WS2, sheet, two layers, turned 180°, S over S
functional: LDA (VWN)
calculated band gap: 1.59 eV

Cd3HgS2Te2 (space group P3m1)
functional: PET-MAD-S 1.6 (machine-learned potential)
c44: 7.60 GPa
frequency of the highest optical mode at Γ in the computed cell: 266.6 cm^-1
Poisson's ratio (Voigt–Reuss–Hill average): 0.388
longitudinal wave speed cL in a polycrystal: 3.217 km s⁻¹
aggregate shear-wave velocity VS: 1.377 km s⁻¹
Debye temperature from elastic wave velocities: 148.9 K